Q: What does HSE06 on r2SCAN+rVV10 geometries give for a free-standing (010) film of 4 cation layers cut from non-polar orthorhombic (Pbcn) ZrO2 (indexed on a 5.0 × 5.6 × 5.2 Å cell, bare) (remark: not checked against measurements; the Pbcn crystal isn't quite a minimum; it may have no barrier to the lower form; only metastable; the k-mesh can miss a band edge)?
A: The bulk-referenced electron affinity (average of the two surfaces) is -0.41 eV.

Q: What does PW6B95-D3(BJ)//ωB97X-D3(BJ) give for the reactant complex of the gas-phase reaction Al(CH3CH(CH3)O)(CH3)2 + SiH(NH2)3 → AlH(CH3)2 + Si(NH2)3(OCH(CH3)2) (singlet; second reactant: a molecular model of a hydride on nitride; surface modeled: silicon nitride) (remark: not checked against measurements)?
A: The relative enthalpy at 298 K (vs. separated reactants) is -108.4 kJ/mol.

Task: estimate the HISS + transition-state theory with r2SCAN prefactors result for an O vacancy in amorphous In-Zn oxide (In:Zn = 1:2) (156-atom sample no. 1) (remark: a learned potential made the glass; not checked against measurements).
Answer: lg(D / cm² s⁻¹) at 100 °C for q = +2 -19.5, lg(D / cm² s⁻¹) at 200 °C for q = +2 -15.6, lg(D / cm² s⁻¹) at 300 °C for q = +2 -13.1 and lg(D / cm² s⁻¹) at 400 °C for q = +2 -11.3

Task: estimate the r2SCAN ΔSCF on r2SCAN+rVV10 geometries result for a surface O atom (bonded to 2 Al, and to Si of the adsorbate; 0.1 Å above the adsorbate-free surface's top heavy atom) beside reacted SiH4 (split into SiH3 (on O) and H (on Al)) on Al$_{2}$O$_{3}$ (amorphous, bare surface) (surface coverage 0.90 nm⁻²) (remark: its lab check passed, but had no case like this; one small patch, and a learned potential made the glass; other products may be lower).
Answer: O 1s XPS peak position on a binding-energy scale zeroed at the adsorbate-free surface's vacuum level and calibrated with one measured line 537.98 eV, binding energy offset of the oxygen 1s photoemission peak from the substrate's own peak 1.11 eV, initial-state contribution to the O 1s core-level shift relative to the substrate peak 0.87 eV and final-state contribution to the O 1s core-level shift relative to the substrate peak 0.24 eV

Task: estimate the r2SCAN+rVV10 result for the etch step *CuI + *I → CuI2(g) (the Cu is an adatom, and takes I from the terrace) on Cu(100) with 1.0 I per nm² on its terrace (1.01 nm² cell).
Answer: TS Bader partial charge on the reacting I atom -0.36 e

Task: estimate the DFT (LDA) result for Pca2₁ ZrO$_{2}$ with 6.25% Ba on cation sites, compensated by vacancies on 3.12% of O sites (single-domain (001) epitaxial film at -2% in-plane biaxial strain, single Zr$_{30}$Ba$_{2}$O$_{62}$ SQS, 1 ∥ long axis, 3 ∥ polarization defined relative to the fluorite phase) (remark: not checked against measurements; functionals disagree widely).
Answer: e$_{33}$ -1.48 C m⁻²

Q: What does HSE06-D3(BJ)//r2SCAN+rVV10 give for a neutral S atom on C's site in 4H-SiC(0001):H (cell cross-section 0.98 nm² parallel to the surface) (remark: r2SCAN+rVV10 missed its lab check)?
A: The segregation energy from the sixth atomic layer to the second atomic layer, negative if favourable is -0.60 eV and the segregation energy from layer 6 to layer 4, negative if favorable is -0.17 eV.

Q: What does HSE06 on r2SCAN geometries give for an O atom (bonded to 1 In and 2 Ga; 2.91 Å from the defect) at an O vacancy (charge 0; the missing O was bonded to 1 In, 1 Ga and 2 Zn; nearest metals Ga at 1.7 Å, Zn at 1.8 Å, Zn at 1.9 Å, In at 2.6 Å and Ga at 3.3 Å) in amorphous 3:1:2 indium-gallium-zinc oxide (remark: such values missed their lab check; a learned potential made the glass)?
A: The C_Q (e²qQ/h) of ¹⁷O is 5.07 MHz.